formula, system, theory, remark, result
amorphous In-Ga-Zn oxide (In:Ga:Zn = 10:1:1), "O atom (bonded to 3 In and 1 Zn; 2.98 Å from the defect) at interstitial H (charge -1; as H on metal; nearest metals Zn at 1.8 Å, In at 2.0 Å, In at 2.1 Å, Zn at 3.2 Å and In at 3.3 Å)", HSE06 on r2SCAN geometries, "such values missed their lab check; a learned potential made the glass; usually not the lowest form at this charge; the sign means little, as η is near 1", oxygen-17 quadrupolar coupling C_Q 2.34 MHz
"amorphous mixed oxide of indium, gallium and zinc in the atomic proportions 2:2:1", "O atom (bonded to 2 In, 1 Ga and 1 Zn at 1.84 to 2.34 Å), defect-free, quenched sample 1", r2SCAN with semicore states, such values missed their lab check; a learned potential made the glass, oxygen-17 quadrupolar coupling C_Q 3.38 MHz
amorphous In-Ga mixed oxide with a molar In-to-Ga ratio of 1:5, "O atom (bonded to 1 In and 2 Ga; to 2 In and 2 Ga without the defect; 2.44 Å from the defect) at an O vacancy holding two H (charge +2; as one H on metal and a hydroxyl; the missing O was bonded to 1 In and 3 Ga; nearest metals Ga at 1.9 Å, Ga at 2.2 Å, Ga at 2.3 Å, In at 2.5 Å and Ga at 3.6 Å)", HSE06 on r2SCAN geometries, such values missed their lab check; a learned potential made the glass, oxygen-17 quadrupolar coupling C_Q 3.51 MHz
amorphous InGaZnO4 of low density (4.75 g/cm³), "O atom (bonded to 2 In and 1 Ga at 1.82 to 2.16 Å), defect-free, quenched sample 7", LAK on r2SCAN geometries, such values missed their lab check; a learned potential made the glass, oxygen-17 quadrupolar coupling C_Q 4.49 MHz
Ga₂O₃ with an amorphous structure, "O atom (bonded to 3 Ga; 2.54 Å from the defect) at an O vacancy holding two H (charge +2; as one H on metal and a hydroxyl; the missing O was bonded to 3 Ga; nearest metals Ga at 1.8 Å, Ga at 1.9 Å, Ga at 2.2 Å, Ga at 2.8 Å and Ga at 2.9 Å)", HSE06 on r2SCAN geometries, such values missed their lab check; a learned potential made the glass, oxygen-17 quadrupolar coupling C_Q 6.65 MHz
amorphous In-Zn oxide (In:Zn = 1:1), "O atom (bonded to 1 In and 3 Zn at 1.90 to 2.17 Å), defect-free, quenched sample 1", LAK on r2SCAN geometries, such values missed their lab check; a learned potential made the glass, oxygen-17 quadrupolar coupling C_Q -1.61 MHz
amorphous In-Ga mixed oxide with a molar In-to-Ga ratio of 1:2, "O atom (bonded to 1 In and 2 Ga at 1.90 to 2.15 Å), defect-free, quenched sample 2", HSE06 on r2SCAN geometries, such values missed their lab check; a learned potential made the glass, oxygen-17 quadrupolar coupling C_Q 3.37 MHz
"amorphous mixed oxide of indium, gallium and zinc in the atomic proportions 5:1:3", "O atom (bonded to 3 In and 1 Zn; 3.83 Å from the defect) at interstitial H (charge +1; as a hydroxyl; nearest metals Zn at 2.3 Å, Zn at 2.6 Å, In at 2.6 Å, In at 2.6 Å and Ga at 2.8 Å)", HSE06 on r2SCAN geometries, such values missed their lab check; a learned potential made the glass, oxygen-17 quadrupolar coupling C_Q -2.28 MHz
amorphous In-Ga mixed oxide with a molar In-to-Ga ratio of 2:1, "O atom (bonded to 2 In and 1 Ga at 1.84 to 2.16 Å), defect-free, quenched sample 1", HSE06 on r2SCAN geometries, such values missed their lab check; a learned potential made the glass, oxygen-17 quadrupolar coupling C_Q 5.65 MHz
amorphous In-Ga mixed oxide with a molar In-to-Ga ratio of 1:1, "O atom (bonded to 3 In and 1 Ga; 2.75 Å from the defect) at interstitial H (charge -1; as H on metal; nearest metals Ga at 1.7 Å, Ga at 2.2 Å, In at 2.3 Å, In at 2.9 Å and Ga at 3.1 Å)", LAK on r2SCAN geometries, such values missed their lab check; a learned potential made the glass; usually not the lowest form at this charge; includes a lasting rearrangement of the glass, oxygen-17 quadrupolar coupling C_Q -2.63 MHz
"amorphous mixed oxide of indium, gallium and zinc in the atomic proportions 3:1:1", "O atom (bonded to 2 In and 1 Zn; 3.33 Å from the defect) at an O vacancy holding two H (charge +2; as one H on metal and a hydroxyl; the missing O was bonded to 3 In; nearest metals In at 1.8 Å, In at 2.5 Å, In at 2.7 Å, Zn at 3.3 Å and In at 3.5 Å)", DFT-r2SCAN, such values missed their lab check; a learned potential made the glass, oxygen-17 quadrupolar coupling C_Q -4.59 MHz; electric field gradient asymmetry parameter 0.80
"amorphous mixed oxide of indium, gallium and zinc in the atomic proportions 2:1:2", "O atom (bonded to 1 In and 2 Ga at 1.83 to 2.14 Å), defect-free, quenched sample 3", HSE06 on r2SCAN geometries, "such values missed their lab check; a learned potential made the glass; the sign means little, as η is near 1", oxygen-17 quadrupolar coupling C_Q 5.06 MHz
"amorphous mixed oxide of indium, gallium and zinc in the atomic proportions 2:1:1", "O atom (bonded to 3 In and 1 Ga at 1.88 to 2.45 Å), defect-free, quenched sample 3", HSE06 on r2SCAN geometries, such values missed their lab check; a learned potential made the glass, oxygen-17 quadrupolar coupling C_Q 2.81 MHz
amorphous In-Ga-Zn oxide (In:Ga:Zn = 1:2:1), "O atom (bonded to 1 In and 3 Zn; 3.43 Å from the defect) at an O vacancy (charge +2; the missing O was bonded to 2 Ga and 1 Zn; nearest metals Zn at 2.2 Å, Ga at 2.3 Å, Ga at 2.3 Å, Ga at 3.0 Å and Ga at 3.2 Å)", HSE06 on r2SCAN geometries, such values missed their lab check; a learned potential made the glass, oxygen-17 quadrupolar coupling C_Q 1.58 MHz
"amorphous mixed oxide of indium, gallium and zinc in the atomic proportions 4:1:1", "O atom (bonded to 3 In at 2.09 to 2.16 Å), defect-free, quenched sample 1", r2SCAN with semicore states, such values missed their lab check; a learned potential made the glass, oxygen-17 quadrupolar coupling C_Q 2.69 MHz
amorphous Ga-Zn mixed oxide with a molar Ga-to-Zn ratio of 1:5, "O atom (bonded to 4 Zn at 1.95 to 2.02 Å) (the higher in coupling of 2 such), defect-free, quenched sample 1", DFT-r2SCAN, such values missed their lab check; a learned potential made the glass, oxygen-17 quadrupolar coupling C_Q 1.83 MHz; electric field gradient asymmetry parameter 0.36